Computed values

HSE06-D3(BJ)//r2SCAN+rVV10 run on α-cristobalite SiO2(101) with 4.9 single silanols per nm², reaction O-SiHCl(OH)* + H2O → O-SiH(OH)2* + HCl (co-reactant's ligand exchange; following O-H* + SiHCl3 → O-SiHCl2* + HCl and then O-SiHCl2* + H2O → O-SiHCl(OH)* + HCl; the grafted Si is bonded to one O of the surface), 1.63 nm² cell (remark: r2SCAN+rVV10 missed its lab check on barriers; a higher saddle may lie on the way) finished: energy barrier relative to the adsorbed reactants = 1.04 eV, transition state energy ETS referenced to the non-interacting reactants = 0.28 eV, reverse activation energy relative to the adsorbed products = 0.70 eV